First-principles data

We ran PBEsol on monoclinic C$_2$Ge$_3$SiSn$_2$ in Pm (remark: doubtful: the cell and its end members may not have kept one structure) and found that its mixing enthalpy with respect to Pm Ge$_5$SiC$_2$ and Pm Sn$_5$SiC$_2$ is 2.081 meV/atom.